Compound; Space group; System; Functional; Result
cobalt metal (Co); -; (111) slab, ca. 8 Å thick; DFT-LDA; vacuum work function 5.34 eV
Na2ThF6; P-62m; (10-10) surface, 5.2 Å film; PET-MAD-S 1.6 (machine-learned potential); γ_surf 0.40 J m-2
TiMoN2(10-10) surface; P-3m1; film 7.4 angstroms in thickness; GGA-PBEsol; vacuum work function 4.31 eV
Sn3Si2Ge5; R3m; As-on-Ge substitution (AsGe) (site 2 of 5), 6.67% As substitution; GGA-PBEsol; DOS near E_F (about ±0.4 eV) 0.138 states/eV per atom